First-principles data

HISS run on interstitial O near the interface of amorphous ZrO2 on amorphous Al2O3, 0.2 Å into the amorphous Al2O3 from interface 2, bonded to 1 Al + 1 O + 2 Zr at charge 0, bonded to 1 Al + 2 Zr at charge -2 (remark: one site in one model; shallow levels aren't counted) finished: stable charge with the Fermi level at the VBM of amorphous ZrO2 = 0.00 e, stable charge with the Fermi level at the CBM of amorphous ZrO2 = -2 e